| Formula | Space group | Case | Theory | Result |
|---|---|---|---|---|
| NiGaAl | No. 216 | - | PBEsol | lowest optical phonon at the zone centre (negative if imaginary) 210.2 cm⁻¹; electron-phonon coupling constant λ 0.346; electrons' mean free path at 300 K 13.18 nm |
| NaTl₂TaO₄ | No. 8 | - | PBEsol | lowest optical phonon at the zone centre (negative if imaginary) 36.62 cm⁻¹; mean electronic relative permittivity 4.537; long-wavelength refractive index (mean over directions) 2.130 |
| SrO2 | C2/c | -2.25% biaxial strain in the (001) plane | PBEsol | lowest optical phonon at the zone centre (negative if imaginary) 106.9 cm⁻¹ |
| Zr2Si2TeSe | P4mm | +2% biaxial strain in the (110) plane, other dimensions held | PET-OMAD-S (machine-learned potential) | lowest optical phonon at the zone centre (negative if imaginary) 84.80 cm⁻¹ |
| TeSe₂ | No. 5 | -3% [010] uniaxial strain | HSE06+D3 | lowest optical phonon at the zone centre (negative if imaginary) 99.43 cm⁻¹ |
| IrCo₂Al₃ | No. 65 | - | PET-OMat-S (machine-learned potential) | lowest optical phonon at the zone centre (negative if imaginary) 123.7 cm⁻¹ |
| WRu3Al2 | P4/mmm | +1% biaxial strain in the (100) plane | HSE06 | lowest optical phonon at the zone centre (negative if imaginary) 108.2 cm⁻¹ |
| CdSnTeO₆ | No. 149 | in the unit cell of CdGeTeO₆ | SevenNet-l3i5 (machine-learned potential) | lowest optical phonon at the zone centre (negative if imaginary) 94.35 cm⁻¹ |